formula; space group; case; method; energy of formation [eV per atom]; experiment
La2(SO4)3; C222, No. 21; -; DFT-r2SCAN; -2.28; La2(SO4)3 (C2/c): formation enthalpy = -942 kcal/mol (298 K, recommended value)
Sm2ReOs3; P6_3/mmc, No. 194; -; DFT-PBE; -0.15; -
Pt4Se3Br2; I-4m2, No. 119; -; r2SCAN+rVV10; -0.33; -
Hf2HgSe; P-6m2, No. 187; -; DFT-r2SCAN; -0.59; -
Fe5Co2Ge; Fmmm, No. 69; -; DFT-PBE; -0.07; -
Ba3Fe2O7; P3m1, No. 156; -; r2SCAN+U; -2.22; -
Tl2NiCrCl6; P4/mmm; -; r2SCAN+U; -1.16; -
SrMnOF4; P2_1/m, No. 11; -; r2SCAN+U; -3.09; -
Ta3CP; P6_3mc, No. 186; -; DFT-r2SCAN; -0.72; -
La2InSe4Cl; Pmc21; -; r2SCAN+rVV10; -1.86; -
KAuTe; Imma, No. 74; -; DFT-r2SCAN; -0.76; -
SrMnCmO4; I4mm, No. 107; -; DFT-r2SCAN; -2.91; -
Re3AsS3; R-3, No. 148; -; DFT-r2SCAN; -0.44; -
GeH4; P2_12_12_1, No. 19; -; r2SCAN+rVV10; 0.10; -
NiNb2O6; P4_2/mnm, No. 136; -; DFT-r2SCAN; -2.52; -
KAg5Nb2O8; P-4, No. 81; -; DFT-r2SCAN; -1.45; -
CaCe2PbN; P4/mmm, No. 123; -; DFT-r2SCAN; -1.07; -
VCoB2; Amm2, No. 38; -; DFT-r2SCAN; -0.48; -
V2O5; C2, No. 5; -; DFT-r2SCAN; -2.43; V2O5 (Pmmn): formation enthalpy = -373 kcal/mol (298 K)
Ti4C2N; P2/c; -; DFT-r2SCAN; -1.26; -
scrutinyite (PbO2); -; -; r2SCAN+rVV10; -1.03; formation enthalpy = -63.2 kcal/mol (α, 298 K)
CeFeSi; P4/nmm; no spin; DFT-r2SCAN; -0.45; -
HfMn6Sn5Sb; P-6m2, No. 187; -; DFT-r2SCAN; -0.10; -
Sr2ScOsO6; Fm-3m, No. 225; -; DFT-r2SCAN; -2.78; -
Sb2SeS; P3m1, No. 156; -; r2SCAN+rVV10; -0.21; -
Ir2B3; R-3m; -; DFT-r2SCAN; -0.14; -
BiAuOS; Cmme, No. 67; -; r2SCAN+rVV10; -0.72; -
Li2MgTl; Fm-3m; -; DFT-PBE; -0.20; -
cubic MgZrF6; -; -; r2SCAN+rVV10; -3.98; -
LaYTe3; Cmcm; -; BEEF-vdW; -1.52; -
K4Se3; R-3m, No. 166; -; r2SCAN+rVV10; -1.16; -
FeCoIrAl; F-43m, No. 216; -; DFT-r2SCAN; -0.56; -